Simulation summary

We ran AK13 on vanadium incorporated on the U sublattice in UK<sub>2</sub>O<sub>4</sub> [I4/mmm] (20% V) and found that its net spin moment of the cell is 1 μB and its largest spin moment on one atom is 0.107 μB.

When Co incorporated on the C sublattice in CN [Pnnm] (1 in 16) is calculated with r2SCAN, the net spin moment of the cell is 1 μB and the largest spin moment on one atom is 0.592 μB.

When Mo incorporated on the Zn sublattice in stannite-type SnZnCu<sub>2</sub>S<sub>4</sub> (1 in 5) is calculated with LDA (remark: doubtful: the moment doesn't fit the electron count, so bands are partly filled on this k-mesh), the net spin moment of the cell is 1.109 μB and the largest spin moment on one atom is 0.716 μB.

When Se incorporated on the O sublattice (3-fold site) in MnNa<sub>2</sub>TeO<sub>6</sub> [R3] (1 in 24) is calculated with r2SCAN+rVV10, the net spin moment of the cell is 12 μB and the largest spin moment on one atom is 2.672 μB.

We ran r2SCAN+rVV10 on Zn incorporated on the Ga sublattice in GaCoFe<sub>4</sub> [P4/mmm] (1 in 4) (remark: doubtful) and found that its net spin moment of the cell is 49.14 μB.

We ran LDA on Ir incorporated on the Hf sublattice in hafnon (HfSiO<sub>4</sub>) (1 in 8) and found that its net spin moment of the cell is 1 μB and its largest spin moment on one atom is 0.588 μB.

We ran PBEsol on a neutral missing Bi atom in BiSc<sub>2</sub>NaO<sub>6</sub> [R3] (40-atom cell) and found that its net spin moment of the cell is 5 μB and its largest spin moment on one atom is 0.588 μB.

We ran r2SCAN+D3(BJ) on Ge substituting for Bi in Bi2S3O12 [C2/c] (1 in 4) and found that its net spin moment of the cell is 1 μB.